When ZnO, layered hexagonal, buckling suppressed by constraint, cation-site dopants Na (4.17%) and Sc (4.17%) (no applied stress, one SQS realization with cell contents Zn44Na2Sc2O48) is calculated with r2SCAN+rVV10, the mean q_B(Zn) is 1.31 e, the mean q_B(Na) is 0.85 e, the mean q_B(Sc) is 2.05 e and the mean q_B(O) is -1.32 e.
When Mn on Ga's site in wurtzite GaN (space group P63mc) (charge +2, spin 1, about C3v symmetry, nucleus: Ga with 4 N at 1.93 to 2.04 Å, 3.21 Å from the atom with the most spin, mean of 3 alike) is calculated with DD-PBE0 on HSE06 geometries, the ⁶⁹Ga quadrupole coupling constant is 29.1 MHz and the Voronoi spin population of the atom is 0.008 electrons.
We ran RPBE//rev-vdW-DF2 on the reaction Mo(EtCp)2* + H* → Mo(EtCp)* + EtCpH* on Mo(110) (EtCpH: 1-ethylcyclopentadiene) (remark: this method puts whole depositions too far uphill) and found that its ΔE of reaction with adsorbates at infinite separation is 0.98 eV.
When an ordered monolayer of the thiol C10H5F17S (R-SH → RS* + H*, R = 1H,1H,2H,2H-perfluorodecyl, H* on a surface anion) on bare monoclinic WO3(001) is calculated with rev-vdW-DF2 (remark: this kind of calculation missed its lab check; at one density or more, protons moved, so the layer isn't quite the equation's product), the packing density with the lower energy per molecule (1.84 vs. 3.69) is 1.84 molecules/nm².
When tungsten on the lithium site in LiNbO3-type LiTaO3 is calculated with DFT (r2SCAN), the net atomic charge of W from Bader analysis, defect charge state +5 is 3.17 e, the net atomic charge of W from Bader analysis, defect charge state +4 is 2.83 e, the net atomic charge of W from Bader analysis, defect charge state +3 is 2.47 e, the net atomic charge of W from Bader analysis, defect charge state +2 is 2.09 e, the net atomic charge of W from Bader analysis, defect charge state +1 is 1.86 e and the net atomic charge of W from Bader analysis, defect charge state -1 is 1.40 e.
When the gas-phase reaction SnCl2(OH)2 → SnCl2(OH) + OH is calculated with a collision-limit estimate on PBE0-D3(BJ) (remark: not checked against measurements), the log10(k∞,max/s⁻¹) at 200 °C is -19.7, the log10(k∞,max/s⁻¹) at 300 °C is -13.1 and the log10(k∞,max/s⁻¹) at 400 °C is -8.5.
When a 180° domain wall of (010) orientation in Hf0.929La0.036Ta0.036O2 in its polar orthorhombic Pca2_1 structure (tetragonal mode changing sign across the wall, no offset between polar layers, locally Pbca, one random occupation of a 168-site cell) is calculated with r2SCAN+rVV10 (remark: not checked against measurements), the domain wall energy is -58 mJ/m².
When F interstitial in 2:1:1 (In:Ga:Zn) amorphous In-Ga-Zn oxide (at a site where it rests at charge -1 as a fluoride ion, with F bonded to In at 2.15 Å, Zn at 2.19 Å, Ga at 2.28 Å, In at 2.61 Å, Fermi level at the conduction band minimum, against ½F2) is calculated with HISS (remark: a learned potential made the glass; not checked against measurements; one site in one model), the formation energy in charge state -1 is -3.77 eV.